Computed values

formula; space group; functional; remark; ΔH_mix relative to CsVOCl4 (C2) and CsVOBr4 (C2) [meV/atom]
CsVOBr2Cl2; C2; N12-SX; doubtful: the cell and its end members may not have kept one structure; -0.089